Simulation summary

amorphous 4:1:1 indium-gallium-zinc oxide, O atom (neighbours Ga at 1.89 Å (which has 4 O), Ga at 1.97 Å (4 O), Zn at 2.10 Å (4 O), In at 2.19 Å (5 O); 2.48 Å from the defect) at an O vacancy holding one H (charge -1; as H on metal; the missing O was bonded to 2 In, 1 Ga and 1 Zn; nearest metals Zn at 2.0 Å, In at 2.2 Å, In at 2.3 Å, Ga at 2.5 Å and Ga at 3.3 Å)
functional: LAK ΔSCF on r2SCAN geometries
remark: not checked against measurements; a learned potential made the glass; it may ionize in a larger cell; metals trap two of the electrons, and in HSE06 such forms are almost never as stable as charge +1; without the cell's charged background, about 0.2 eV higher per unit of positive charge
O 1s XPS binding energy shift vs. the mean over O atoms in the defect-free film: 1.03 eV

amorphous SiO₂ capped with amorphous Al₂O₃, O atom (bonded to 1 Si at 1.70 Å and 2 Al at 1.85 to 1.94 Å; 4.7 Å from the defect's centre; 0.8 Å into the amorphous Al2O3 from the interface) at an O vacancy (charge +2; 2.6 Å into the amorphous Al2O3 from the interface) in a stack
functional: r2SCAN ΔSCF on HSE06 geometries
remark: atoms' shifts narrowly missed their lab check; one small model of the interface
ΔEB(O 1s) referenced to the average line position inside the a-Al₂O₃ layer without the defect: 2.37 eV

amorphous Ga2O3, O atom (of a hydroxyl; neighbours Ga at 1.86 Å (which has 4 O), Ga at 1.95 Å (5 O); H at 1.009 Å; 1.01 Å from the defect) at interstitial H (charge +1; as a hydroxyl; nearest metals Ga at 2.4 Å, Ga at 2.4 Å, Ga at 2.6 Å, Ga at 2.7 Å and Ga at 3.4 Å)
functional: HSE06 ΔSCF on r2SCAN geometries
remark: a learned potential made the glass; without the cell's charged background, about 0.2 eV higher per unit of positive charge
O 1s XPS binding energy shift vs. the mean over O atoms in the defect-free film: 1.47 eV

amorphous InGaZn₄O₇ capped with amorphous HfO₂, O atom (bonded to 1 H at 0.97 Å, 1 Zn at 1.96 Å and 1 Hf at 2.18 Å; bonded to the added H; 0.7 Å into the amorphous InGaZn4O7 from the interface) at an O vacancy with added 2 H (charge +4; 2.0 Å into the amorphous InGaZn4O7 from the interface) in a stack
functional: PBEsol ΔSCF on HSE06 geometries
remark: atoms' shifts narrowly missed their lab check; one small model of the interface; includes a wider rearrangement of the stack; the passivant doesn't stay bonded at the defect
ΔEB(O 1s) referenced to the average line position inside the a-InGaZn₄O₇ layer without the defect: 1.40 eV
initial-state O 1s CLS vs. the mean line of the defect-free a-InGaZn₄O₇ interior: 0.67 eV
core-hole screening part of the oxygen 1s XPS peak shift from the mean position inside the defect-free amorphous InGaZn₄O₇ layer: 0.73 eV

amorphous InGa₃Zn₂O₈ capped with amorphous HfO₂, O atom (bonded to 4 Hf at 2.05 to 2.80 Å; 3.6 Å from the defect's centre; 3.4 Å into the amorphous HfO2 from the interface) at an O vacancy with added 2 F (charge 0; 0.2 Å into the amorphous HfO2 from the interface) in a stack
functional: r2SCAN ΔSCF on HSE06 geometries
remark: atoms' shifts narrowly missed their lab check; one small model of the interface; includes a wider rearrangement of the stack; a lower structure may be missing
O 1s BE shift vs. the same atom without the defect: -0.47 eV

amorphous indium-zinc oxide (1:2 In:Zn), O atom (neighbours Zn at 1.88 Å (which has 3 O), Zn at 1.99 Å (4 O), Zn at 2.14 Å (4 O), In at 2.20 Å (6 O); 3.05 Å from the defect) at an O vacancy (charge +2; the missing O was bonded to 4 Zn; nearest metals Zn at 2.0 Å, Zn at 2.1 Å, Zn at 2.3 Å, Zn at 2.5 Å and Zn at 3.5 Å)
functional: r2SCAN ΔSCF
remark: not checked against measurements; a learned potential made the glass; includes a lasting rearrangement of the glass; without the cell's charged background, about 0.2 eV higher per unit of positive charge
O 1s XPS binding energy shift vs. the mean over O atoms in the defect-free film: 0.36 eV

hexagonal La₂O₃, vanadium at the La position, charge +2, atom: O with 1 V at 1.74 Å and 3 La at 2.48 Å, 1.7 Å from the defect
functional: HSE06 ΔSCF on r2SCAN geometries
remark: such values missed their lab check
O 1s binding energy shift with respect to the corresponding site in the pristine bulk: 2.29 eV
O 1s binding energy minus its site-averaged value in the defect-free lattice: 2.43 eV

amorphous HfO₂ with a surface fluorine density of 6.7 nm⁻², O atom (bonded to H and C, and to Hf of the surface; donating an H bond to O) of intact adsorbed hexafluoroacetylacetone (enol), θ = 0.84 nm⁻²
functional: r2SCAN ΔSCF on r2SCAN+rVV10 geometries
remark: not checked against measurements; one small patch, and a learned potential made the glass; the surface is metastable, as it has a lower form; a bond of the surface opens
oxygen 1s core-level binding-energy shift relative to O bonded to H and C in gaseous Hhfac: -0.79 eV
initial-state part of the O 1s shift (relative to O bonded to H and C in gaseous Hhfac): 0.41 eV
final-state (screening) part of the O 1s shift (relative to O bonded to H and C in gaseous Hhfac): -1.20 eV

amorphous indium-gallium oxide (1:2 In:Ga), O atom (neighbours Ga at 1.84 Å (which has 4 O), Ga at 1.90 Å (5 O), Ga at 1.98 Å (5 O); 2.42 Å from the defect) at an O vacancy with two H 3.5 and 4.1 Å away (charge 0; as two H on metals; the missing O was bonded to 1 In and 2 Ga; the metals nearest to the vacant site are Ga at 2.0 Å, In at 2.0 Å, Ga at 2.3 Å, In at 3.0 Å and In at 3.5 Å)
functional: LAK ΔSCF on r2SCAN geometries
remark: not checked against measurements; a learned potential made the glass
O 1s XPS binding energy shift vs. the mean over O atoms in the defect-free film: -0.34 eV

amorphous 1:3:2 indium-gallium-zinc oxide, O atom (neighbours Ga at 1.81 Å (which has 4 O), Ga at 1.82 Å (4 O); 3.42 Å from the defect) at an O vacancy with one H 2.1 Å away (charge -1; as H on metal; the missing O was bonded to 1 In, 1 Ga and 1 Zn; the metals nearest to the vacant site are Zn at 1.5 Å, Ga at 1.6 Å, In at 2.4 Å, Ga at 3.1 Å and Zn at 3.3 Å)
functional: LAK ΔSCF on r2SCAN geometries
remark: not checked against measurements; a learned potential made the glass; the structure isn't a minimum in HSE06; metals trap two of the electrons, and in HSE06 such forms are almost never as stable as charge +1; without the cell's charged background, about 0.2 eV higher per unit of positive charge
O 1s XPS binding energy shift vs. the mean over O atoms in the defect-free film: -0.64 eV